First-principles data

compound	symmetry	functional	elastic constant C13 [GPa]	elastic constant C33 [GPa]	elastic constant C44 [GPa]	ν (Hill average)	longitudinal wave speed c_L in a polycrystal [km s⁻¹]	polycrystalline shear wave velocity [km s⁻¹]
ScCuMg2S4	I-42m	DFT-r2SCAN	59.71	83.87	27.97	0.370	5.796	2.630